DFT results

We ran r2SCAN shifted to the HSE06 gap on IrLiO6Ra3 (C2/c, no. 15) and found that its refractive index at long wavelengths is 2.24, its electronic permittivity is 5.00, its refractive index at 589 nm is 2.53, its birefringence at long wavelengths is 0.146, its birefringence at 589 nm is 0.929 and its onset of direct absorption at 1 per μm is 1.66 eV.
We ran r2SCAN shifted to the HSE06 gap on Ga6O14Sr5 (P2_1/c, no. 14) and found that its refractive index at long wavelengths is 1.76, its electronic permittivity is 3.11, its refractive index at 589 nm is 1.79, its birefringence at long wavelengths is 0.025, its birefringence at 589 nm is 0.025 and its Abbe number is 43.
When Y3CmS6 (P2_1/m, no. 11) is calculated with r2SCAN shifted to the HSE06 gap, the refractive index at long wavelengths is 2.51, the electronic permittivity is 6.30, the refractive index at 589 nm is 2.69, the birefringence at long wavelengths is 0.027, the birefringence at 589 nm is 0.033 and the onset of direct absorption at 1 per μm is 2.55 eV.
We ran r2SCAN+rVV10 shifted to the HSE06 gap on BiSe6Tb2Tl3 (C2/m, no. 12) and found that its refractive index at long wavelengths is 3.07, its electronic permittivity is 9.40, its refractive index at 589 nm is 3.65, its birefringence at long wavelengths is 0.080, its birefringence at 589 nm is 0.181 and its onset of direct absorption at 1 per μm is 2.15 eV.
When Al2O9PuSr3 (P-3m1, no. 164) is calculated with r2SCAN shifted to the HSE06 gap, the refractive index at long wavelengths is 2.09, the electronic permittivity is 4.36, the refractive index at 589 nm is 2.21, the birefringence at long wavelengths is 0.022, the birefringence at 589 nm is 0.027 and the onset of direct absorption at 1 per μm is 2.32 eV.
When Eu3V2O8 (C2) is calculated with r2SCAN shifted to the HSE06 gap, the refractive index at long wavelengths is 2.76, the electronic permittivity is 7.62, the refractive index at 589 nm is 1.13, the birefringence at long wavelengths is 0.155, the birefringence at 589 nm is 0.156 and the onset of direct absorption at 1 per μm is 1.39 eV.
When KLi2CeSb2 (P-3m1) is calculated with r2SCAN+rVV10 shifted to the HSE06 gap, the refractive index at long wavelengths is 2.96, the electronic permittivity is 8.79, the refractive index at 589 nm is 4.26, the birefringence at long wavelengths is 0.129, the birefringence at 589 nm is 0.132 and the onset of direct absorption at 1 per μm is 1.41 eV.
When AsBaBiO6 (P312, no. 149) is calculated with r2SCAN shifted to the HSE06 gap, the refractive index at long wavelengths is 1.94, the electronic permittivity is 3.77, the refractive index at 589 nm is 2.00, the birefringence at long wavelengths is 0.117, the birefringence at 589 nm is 0.142 and the Abbe number is 19.
When O9Se3W (Cc, no. 9) is calculated with r2SCAN+rVV10 shifted to the HSE06 gap, the refractive index at long wavelengths is 2.07, the electronic permittivity is 4.27, the refractive index at 589 nm is 2.14, the birefringence at long wavelengths is 0.143, the birefringence at 589 nm is 0.172 and the Abbe number is 20.
When BaF7NiZn (P2_1/c, no. 14) is calculated with r2SCAN+U shifted to the HSE06 gap, the refractive index at long wavelengths is 1.65, the electronic permittivity is 2.72, the refractive index at 589 nm is 1.70, the birefringence at long wavelengths is 0.113, the birefringence at 589 nm is 0.156 and the Abbe number is 13.
When C8H10Cl2O2Ru (P-1) is calculated with r2SCAN+rVV10 shifted to the HSE06 gap, the refractive index at long wavelengths is 1.86, the electronic permittivity is 3.45, the refractive index at 589 nm is 1.90, the birefringence at long wavelengths is 0.121, the birefringence at 589 nm is 0.146 and the Abbe number is 26.
We ran r2SCAN+rVV10 shifted to the HSE06 gap on KScGe2Cl8 (P-1) and found that its refractive index at long wavelengths is 1.90, its electronic permittivity is 3.61, its refractive index at 589 nm is 1.95, its birefringence at long wavelengths is 0.093, its birefringence at 589 nm is 0.113 and its Abbe number is 23.
When BaC2CdO6 (R-3, no. 148) is calculated with r2SCAN shifted to the HSE06 gap, the refractive index at long wavelengths is 1.67, the electronic permittivity is 2.78, the refractive index at 589 nm is 1.69, the birefringence at long wavelengths is 0.155, the birefringence at 589 nm is 0.164 and the Abbe number is 57.
We ran r2SCAN shifted to the HSE06 gap on Ra2Cu2O3 (C2/m) and found that its refractive index at long wavelengths is 1.96, its electronic permittivity is 3.82, its refractive index at 589 nm is 2.02, its birefringence at long wavelengths is 0.024, its birefringence at 589 nm is 0.032 and its Abbe number is 19.
We ran r2SCAN shifted to the HSE06 gap on CaCd2F9Rb3 (P-3m1, no. 164) and found that its refractive index at long wavelengths is 1.48, its electronic permittivity is 2.18, its refractive index at 589 nm is 1.48, its birefringence at long wavelengths is 0.000, its birefringence at 589 nm is 0.000 and its Abbe number is 84.
When O10Sr4Zr3 (I4/mmm, no. 139) is calculated with r2SCAN shifted to the HSE06 gap, the refractive index at long wavelengths is 1.94, the electronic permittivity is 3.77, the refractive index at 589 nm is 1.98, the birefringence at long wavelengths is 0.020, the birefringence at 589 nm is 0.021 and the Abbe number is 38.